GaAs (space group F-43m) doped with Bi to 1.4×10²¹ cm⁻³ (6.25% substitution of As), periodic charge-neutral doping, pristine r2SCAN lattice constants, SOC not included
functional: LAK on r2SCAN geometries
remark: not checked against measurements
Ω_cell × rms electron–dopant matrix element Mkk′ for k and k′ 1.11 Å⁻¹ apart at 0.41 eV from the band edge: 20 eV Å³

substitutional N on the O site in amorphous In-Ga-O (In:Ga = 1:2), at an O site with original Ga–O bond lengths of 1.87, 1.88 and 2.04 Å, EF at the CBM, referenced to ½N2 and ½O2
functional: DFT-HSE06
remark: a learned potential made the glass; not checked against measurements, and a related check on crystals missed; one site in one model
energy of formation for charge state +1: 5.18 eV
energy of formation for charge state -1: 3.51 eV

amorphous multicomponent oxide with In, Ga and Zn cations in a mole ratio of 2:2:1, In atom (bonded to 6 O; 2.93 Å from the defect) at interstitial H (charge -1; as a hydroxyl; nearest metals In at 2.6 Å, In at 2.8 Å, In at 2.9 Å, Ga at 3.0 Å and In at 3.1 Å)
functional: DFT-r2SCAN
remark: such values missed their lab check, which had only other elements; a learned potential made the glass; the structure isn't a minimum in HSE06; metals trap two of the electrons, and in HSE06 such forms are almost never as stable as charge +1; includes a lasting rearrangement of the glass
¹¹⁵In quadrupolar coupling constant C_Q: -277 MHz
asymmetry parameter of the nuclear quadrupole interaction: 0.77

reaction cyclo[CH2CH2CH2CH2CH]* → cyclo[CH2CH2CH2CHCH]* + H* on Al-terminated γ-TiAl(110)
functional: RPBE//rev-vdW-DF2
transition-state energy relative to the adsorbed reactant: 0.99 eV

CuAl2 (I4/mcm), Au migration by the vacancy mechanism, on Al's site, paired with a vacancy of Al
functional: RPBE on r2SCAN geometries
remark: not checked against measurements; an upper bound; activation energies built on it missed their lab check
migration energy along [001]: 0.44 eV
upper bound on Em for in-plane migration in (110): 0.65 eV
Em (3D), upper bound: 0.75 eV
highest saddle-point energy for solute jumps, relative to the most stable solute–vacancy pair: 0.31 eV

gas-phase dissociative electron attachment e⁻ + Nb(NtBu)F3 → Nb(NtBu)F2⁻ + F
functional: r2SCAN-D4//ωB97X-D3(BJ)
remark: not checked against measurements
0 K thermochemical limit for the reaction: 5.20 eV

amorphous Al2O3 with 7.2×10¹⁴ OH/cm², reaction SiMe2Cl2 → SiMe2Cl* + Cl* (SiMe2Cl2 = dichlorodimethylsilane), slab cell with a surface area of 1.11 nm²
functional: HSE06-D3(BJ)//r2SCAN+rVV10
remark: not checked against measurements; a product has no bond to the surface, and might desorb; one patch of a glass that a learned potential made; the slab has a lower form
ΔE_rxn (separated reactants → adsorbed products, surface annealed): -1.48 eV

gaseous MoF(OH)⁻, sextet, anion of: fluoro(hydroxo)molybdenum
functional: r2SCAN-D4//ωB97X-D3(BJ)
remark: the doublet is spin-contaminated, so the true gap may differ much; a ground state's spin is unsure
sextet-to-doublet electronic energy change: 0.59 eV

the gas-phase reaction CH2CNH → CH2CN + H
functional: r2SCAN-D4//PBE0-D3(BJ)
298 K enthalpy of reaction: 288.2 kJ/mol

elemental silicon-I, defect pair of a Se substitutional and a N substitutional (Se_Si–N_Si), charge 0, C3v symmetry, local vibrational mode: the only one, 2-fold degenerate
functional: DFT-r2SCAN
remark: a nearby empty level may soften the modes too much
ν_harm(¹⁵N) − ν_harm(¹⁴N) for isotopic substitution of the defect N: -17.7 cm^-1

CH3CH(CH3)N* dissociation to CH3C(CH3)N* + H* on the NiSi(111) surface exposing both Ni and Si
functional: r2SCAN+rVV10//rev-vdW-DF2
remark: the same calculation in rev-vdW-DF2 missed its lab check
transition-state energy relative to the adsorbed reactant: 0.45 eV

gas-phase reaction AlH2(iPr) → AlH + C3H8
functional: transition-state theory on ωB97M-V//PBE0-D3(BJ)
remark: not checked against measurements
log10[k∞(200 °C)/s⁻¹]: -14.3
log10[k∞(300 °C)/s⁻¹]: -9.6
log10[k∞(400 °C)/s⁻¹]: -6.2

the aqueous equilibrium [MgCl(H2O)5]⁺ ⇌ [MgCl(OH)(H2O)4] + H⁺
functional: LC-ωPBE-D3(BJ)/SMD//B3LYP-D4 with no outer waters and a literature proton hydration energy
remark: the same calculation in ωB97M-V/SMD missed its lab check; the method's mean absolute error on like measurements is 4.1 log units
pK_a at 25 °C: 15.2

BF3 on monoclinic HfO2(001) after fluorination to 7.6 bridging F per square nanometre, not dissociated, surface concentration 0.95E14 cm-2
functional: r2SCAN+rVV10
remark: one of several forms of this termination; the surface is metastable, as it has a lower form
E_def(surface): 1.10 eV
adsorbate distortion energy: 2.31 eV
adsorbate-surface interaction energy E_int at the adsorbed geometry: -4.97 eV
ΔEc,nl on adsorption (nonlocal dispersion term): -0.30 eV
adsorption-induced change in zero-point energy: 0.04 eV
largest harmonic wavenumber of the adsorbed species: 1293 cm^-1

a Ge dangling bond (backed by two Ge and one O) near the interface of GeO2 on Ge(001), 0.9 Å into the Ge from interface 1, total charge -1, reaction: Ge-H + H in a bond of the channel → bare Ge + H2
functional: r2SCAN + harmonic transition-state theory
remark: one path at one site in one model; the bonds that change differ from those named; only H's modes are counted; no tunnelling; not checked against measurements
ratio of forward rate constants for H and D, kf(H)/kf(D), at 125 °C: 3.1
ratio of forward rate constants for H and D, kf(H)/kf(D), at 400 °C: 2.1
KIE (kH/kD) of the reverse reaction at 125 °C: 3.5
KIE (kH/kD) of the reverse reaction at 400 °C: 2.6

α-quartz silicon(IV) oxide, defect pair of Hf on the Si site and C on the O site (Hf_Si–C_O), charge +1, C1 symmetry, atom: the defect's C, with 1 O, 1 Si and 1 Hf as neighbours
functional: DFT-r2SCAN
Einstein wavenumber ν̃_E in the stiffest direction with the remaining atoms held fixed: 1099 cm^-1
Einstein wavenumber along the intermediate principal axis (all other atoms fixed): 675 cm^-1
ν̃_E (softest axis, all other atoms fixed): 380 cm^-1

single gas-phase pair of neutral Sb and Xe atoms, lowest state found, impact parameter b = 0, vs. Ecm
functional: scalar-relativistic PBE0
remark: not checked against measurements
distance of closest approach r0 at E = 1000 eV: 0.746 angstrom
distance of closest approach r0 at E = 3000 eV: 0.535 angstrom

the gas-phase reaction In(OMe)3 + HF → InF(OMe)2 + MeOH
functional: r2SCAN-D4//PBE0-D3(BJ)
remark: not checked against measurements
molar enthalpy of reaction, Δ_rH_m, at 298 K: -39.4 kJ/mol

3C-gallium monophosphide, O interstitial (O_i), q = -2, no scattering by free electrons or holes
functional: HSE06 (partly with r2SCAN force constants) + T-matrix and Boltzmann transport
remark: the same calculation in r2SCAN missed its lab check on dopants that give free carriers; the defect's scattering is probably a little low
defect concentration for a 10% reduction in lattice thermal conductivity at room temperature: 2.6e+18 cm^-3
defect concentration for a 50% reduction in lattice thermal conductivity at room temperature: 4.1e+19 cm^-3

a parallel bilayer of MoSe2 in AbA BcB stacking, at +4% biaxial strain, sites lettered from the bottom, anions in capitals
functional: rev-vdW-DF2 with spin-orbit coupling
remark: not checked against measurements
calculated band-gap energy: 0.53 eV

aqueous cleavage of the Si-O bond of SiF3-OSi(CH3)3 (a cluster model of a silylated oxide or low-k film) by HF, 1 M etchant, 3 more waters treated explicitly, associative channel
functional: LC-ωPBE-D3(BJ)/SMD//B3LYP-D4
remark: this method missed its lab check
relative Gibbs energy of the pre-reactive complex (25 °C, separated reactants as zero): 29.0 kJ/mol
free energy of TS1 with respect to the isolated reactants at 25 °C (Si–F formation with 2 H transfers): 42.8 kJ/mol
Gibbs free energy of the first intermediate (adduct) relative to the separated reactants at 25 °C: 14.8 kJ/mol
ΔG(isolated reactants → TS2) at 25 °C (Si-O formation and 2 H transfers in TS2): 37.4 kJ/mol
G(INT2, adduct) − G(separated reactants) at 25 °C: 4.2 kJ/mol
ΔG(TS3, Si–O cleavage + H transfer) vs. separated reactants at 25 °C: 45.6 kJ/mol

r-TiO2 (rutile phase), (100) film coherently strained to MoO2, space group C2
functional: r2SCAN+rVV10
remark: not checked against measurements
average length of the bonds to titanium: 1.931 angstrom
minimum bond length around Ti: 1.863 angstrom
ECN of Ti: 5.7
max. Ti displacement from ideal site: 0.11 angstrom
max. O displacement from ideal site: 0.11 angstrom

Al-doped SrTiO3 perovskite with 1 Al on Ti sites and 1 interstitial hydrogen per 8 f.u., lowest-energy config. found, stress = 0, SG P1, pseudocubic a ≤ b ≤ c, single domain, 0 K, const. strain
functional: DFT-PBEsol
remark: the same calculation in r2SCAN+rVV10 missed its lab check; a very soft mode makes the permittivity uncertain along one axis; functionals disagree over twofold along one direction; the cell is polar, so this may be a frozen ferroelectric's response; omits the quantum motion that keeps real SrTiO3 non-polar
average static permittivity ⟨εs⟩: 343
static κ along the a axis: 130
static dielectric tensor component εbb: 107
static k value in the c direction: 790

elementary step CHNH2* + * → NH2* + CH* on Ru(10-15)
functional: r2SCAN+rVV10//rev-vdW-DF2
remark: not checked against measurements
energy change of the surface reaction, each species adsorbed on its own: -1.33 eV